First-principles data

* lithium hexafluororhodate(IV) (P42/mnm, No. 136): DFT-r2SCAN (remark: In frozen waves, with the same functional and other k-points, the mode nearest to the one at 516i cm⁻¹ lies at 483i, so that frequency is doubtful; In frozen waves, with the same functional and other k-points, the mode nearest to the one at 470 cm⁻¹ lies at 429, so that frequency is doubtful) linear strain along a (%) per 1% increase in volume 0.34, percentage change in lattice constant c for a volume change of 1% 0.32
* GaHg2AgS4 (I-42m, No. 121), mobile electrons: r2SCAN with spin–orbit coupling (remark: The undoped crystal's own electrons and holes change the coefficient by 10 μV/K or more up to 10¹⁸ per cm³ at 900 K, and the second set's often at heavier doping and lower temperature too. Those values hang on the gap, and on giving electrons and holes the same relaxation time. r2SCAN usually makes a gap too narrow. HSE06 gives these bands a gap of 1.20 eV) maximum power factor divided by relaxation time at room temperature 1.1 ×10¹⁰ W/(m K² s), maximum power factor divided by relaxation time at 600 K 3.2 ×10¹⁰ W/(m K² s), maximum power factor divided by relaxation time at 900 K 5.8 ×10¹⁰ W/(m K² s)
* Na2Sb4O7 (C2/c, No. 15): DFT-r2SCAN (remark: without LO-TO splitting) highest phonon wavenumber at q = 0 (without LO–TO splitting) 714 1/cm
* SrLi4N2 (I41/amd, No. 141): r2SCAN with spin–orbit coupling (remark: The undoped crystal's own electrons and holes change the coefficient by 10 μV/K or more up to 10¹⁸ per cm³ at 900 K, and the second set's often at heavier doping and lower temperature too. Those values hang on the gap, and on giving electrons and holes the same relaxation time. r2SCAN usually makes a gap too narrow. HSE06 gives these bands a gap of 1.83 eV) undoped Seebeck coefficient at 900 K -690 uV/K
* Au3SbS3 (R3c): r2SCAN with spin–orbit coupling undoped Seebeck coefficient at 900 K -536 uV/K
* Ag2BeSnS4 (I-4): r2SCAN with spin–orbit coupling intrinsic electrical conductivity divided by the relaxation time at 900 K 0.0018 ×10¹⁸ per Ω m s
* Cu2CdO4 (I41/amd): DFT-r2SCAN clamped-ion dielectric permittivity ε(∞) 6.71, ionic part of the relative permittivity 7.84, real part of the refractive index 2.59, optical birefringence 0.780, normal-incidence reflectivity from ε_∞ 0.196, electronic dipole polarizability 13.4 Å³ per formula unit
* tungsten(VI) oxytetrafluoride (I4, No. 79): r2SCAN+rVV10 nearest-neighbour W–O distance 1.72 Å, nearest-neighbour W–F distance 1.85 Å
* Pt2Nd2O7 (Fd-3m, No. 227), mobile electrons: r2SCAN with spin–orbit coupling (remark: The undoped crystal's own electrons and holes change the coefficient by 10 μV/K or more up to 10¹⁸ per cm³ at 900 K, and the second set's often at heavier doping and lower temperature too. Those values hang on the gap, and on giving electrons and holes the same relaxation time. r2SCAN usually makes a gap too narrow. In the DFT code and without spin-orbit coupling, HSE06 gives these bands a gap of 2.67 eV) thermopower at 900 K for a doping level of 1e+18 cm⁻³ -675 uV/K, thermopower at 900 K for a doping level of 1e+19 cm⁻³ -492 uV/K, thermopower at 900 K for a doping level of 1e+20 cm⁻³ -297 uV/K, thermopower at 900 K for a doping level of 1e+21 cm⁻³ -121 uV/K
* BeSnAsP (Cc), at 300 K: DFT-r2SCAN cutoff frequency for 50% of the phonon heat transport 48 1/cm, cutoff frequency for 90% of the phonon heat transport 94 1/cm
* VCu2RbS4 (Ama2, No. 40): DFT-r2SCAN (remark: signs depend on the cell's orientation) purely electronic Pockels coefficient r33 0.99 pm/V, purely electronic Pockels coefficient r42 1.18 pm/V, purely electronic Pockels coefficient r23 1.57 pm/V, purely electronic Pockels coefficient r51 -0.74 pm/V, purely electronic Pockels coefficient r13 -0.90 pm/V
* diplatinum silicide (P-62m, No. 189): r2SCAN with spin–orbit coupling (remark: The undoped crystal's own electrons and holes change the coefficient by 10 μV/K or more up to 10²¹ per cm³ at 300 K, up to 10²¹ at 600 K and up to 10²¹ at 900 K, and the second set's often at heavier doping and lower temperature too. Those values hang on the overlap, and on giving electrons and holes the same relaxation time. HSE06 gives these bands no gap) intrinsic electrical conductivity in the a direction divided by the relaxation time at room temperature 240 ×10¹⁸ per Ω m s, intrinsic electrical conductivity in the a direction divided by the relaxation time at 600 K 240 ×10¹⁸ per Ω m s, intrinsic electrical conductivity in the a direction divided by the relaxation time at 900 K 240 ×10¹⁸ per Ω m s, intrinsic c-axis conductivity normalised by the relaxation time τ at room temperature 360 ×10¹⁸ per Ω m s, intrinsic c-axis conductivity normalised by the relaxation time τ at 600 K 350 ×10¹⁸ per Ω m s, intrinsic c-axis conductivity normalised by the relaxation time τ at 900 K 340 ×10¹⁸ per Ω m s
* Ga3InO6 (P-1, No. 2): DFT-r2SCAN clamped-ion dielectric permittivity ε(∞) 3.85, ionic part of the relative permittivity 6.86, real part of the refractive index 1.96, optical birefringence 0.051, normal-incidence reflectivity from ε_∞ 0.105, electronic dipole polarizability 13.2 Å³ per formula unit
* BiNiHo (F-43m, No. 216): r2SCAN with spin–orbit coupling (remark: The undoped crystal's own electrons and holes change the coefficient by 10 μV/K or more up to 10¹⁸ per cm³ at 300 K, up to 10¹⁹ at 600 K and up to 10²⁰ at 900 K, and the second set's often at heavier doping and lower temperature too. Those values, of which some even have their sign reversed, hang on the gap, and on giving electrons and holes the same relaxation time. In the DFT code and without spin-orbit coupling, HSE06 gives these bands a gap of 0.30 eV) intrinsic electrical conductivity divided by the relaxation time at room temperature 0.042 ×10¹⁸ per Ω m s, intrinsic electrical conductivity divided by the relaxation time at 600 K 1.1 ×10¹⁸ per Ω m s, intrinsic electrical conductivity divided by the relaxation time at 900 K 4.0 ×10¹⁸ per Ω m s
* GaLiCs2F6 (P-3m1, No. 164): DFT-r2SCAN energy above the ground-state hull 0.0 meV atom⁻¹, cohesive energy 4.19 eV per atom, density 4.47 g/cc
* pyroxene MnSrGe2O6, at 300 K: r2SCAN+U κ_ph ∥ a 4.6 W/m·K, κ_ph ∥ b 3.9 W/m·K, lattice thermal conductivity along [001] 5.0 W/m·K